Crystal; Case; Theory; Remark; Highest filled level relative to the polar Pca21 phase's (aligned at the anions) [eV]; Lowest empty level relative to the polar Pca21 phase's (aligned at the anions) [eV]
antipolar orthorhombic (Pbca) ZrO2 with La on 12.5% of the cation sites and W on 6.25% of the cation sites; stress-free, one quasi-random Zr26La4W2O64 cell; HSE06 on r2SCAN+rVV10 geometries; not checked against measurements; 0.06; -0.03
monoclinic (P21/c) Hf0.5Zr0.5O2 with Ba on 3.12% of the cation sites and W on 3.12% of the cation sites; stress-free, one quasi-random Hf15Zr15BaWO64 cell; HSE06 on r2SCAN+rVV10 geometries; not checked against measurements; 0.06; -0.18
non-polar orthorhombic (Pbcn) ZrO2 with N on 3.12% of the anion sites and Cl on 3.12% of the anion sites; variable-cell relaxation to zero stress, Zr₃₂O₆₀N₂Cl₂ supercell; HSE06 on r2SCAN+rVV10 geometries; not checked against measurements; -0.28; 0.18
m-HfO₂ (space group P21/c) with substitutional Gd at 6.25% of cation sites and F at 3.12% of anion sites; zero external stress, random alloy modelled by one Hf₃₀Gd₂O₆₂F₂ SQS; HSE06 on r2SCAN+rVV10 geometries; "not checked against measurements; 4f levels left out"; 0.00; -0.30
monoclinic HfO₂:Se (P21/c, Se on 1.56% of anion sites); variable-cell relaxation to zero stress, Hf₃₂O₆₃Se supercell; HSE06 on r2SCAN+rVV10 geometries; not checked against measurements; 0.01; -0.23
monoclinic (P21/c) Hf0.5Zr0.5O2 with Si on 3.12% of the cation sites and uncompensated vacancies on 3.12% of the O sites; stress-free, one quasi-random Zr16Hf15SiO62 cell; HSE06 on r2SCAN+rVV10 geometries; not checked against measurements; 0.32; -0.36
orthorhombic antipolar Hf₀.₅Zr₀.₅O₂ (space group No. 61, Pbca) containing silver on 6.25% of its cation sites and charge-balancing oxygen vacancies on 4.69% of its O sites; zero external stress, random alloy modelled by one Hf₁₅Zr₁₅Ag₂O₆₁ SQS; HSE06 on r2SCAN+rVV10 geometries; not checked against measurements; -0.15; -0.08
aluminum- and hydrogen-doped tetragonal ZrO₂ (space group P42/nmc) with Al on 3.12% of the cation sites and H on 1.56% of the anion sites; zero external stress, random alloy modelled by one Zr₃₁AlO₆₃H SQS; HSE06 on r2SCAN+rVV10 geometries; not checked against measurements; -0.14; 0.19